Ta4W3Fe (Pmmm); DFT (r2SCAN) (remark: metallic, and in good metals electrons carry most of the heat); bulk over shear modulus: 2.43; longitudinal sound speed: 4.69 km/s; transverse sound speed: 2.42 km/s; mean sound speed: 2.70 km/s; Debye temperature: 318 K; minimum lattice thermal conductivity: 0.83 W/(m K)
Ti2O3F (Pnnm, orthorhombic); r2SCAN+U; elastic constant (C11): 345 GPa; elastic constant (C12): 197 GPa; elastic constant (C13): 138 GPa; elastic constant (C22): 302 GPa; elastic constant (C23): 136 GPa; elastic constant (C33): 367 GPa
Al3ScGe3 (R-3, rhombohedral); DFT (r2SCAN); electrons per atom (filled shells, Sc 3d): 1.8; band centre from the Fermi level (filled shells, Sc 3d): -2.62 eV; electrons per atom (filled shells, Al 3p): 1.9; band centre from the Fermi level (filled shells, Al 3p): -4.96 eV; electrons per atom (filled shells, Ge 4s): 1.3; band centre from the Fermi level (filled shells, Ge 4s): -8.93 eV
calcium nitride fluoride (R-3m, rhombohedral); DFT (r2SCAN); shear modulus: 48.5 GPa; Young's modulus: 120 GPa; Poisson ratio: 0.23; density: 3.07 g/cm³; hydrostatic bulk modulus: 73.5 GPa; universal anisotropy index: 0.45